Simulation summary

Q: What does DFT-r2SCAN give for MgAgP (space group F-43m, cubic)?
A: The per-axis rms displacement of Mg atoms from equilibrium at 0 K is 0.060 Å, the per-axis rms displacement of Ag atoms from equilibrium at 0 K is 0.049 Å and the per-axis rms displacement of P atoms from equilibrium at 0 K is 0.052 Å.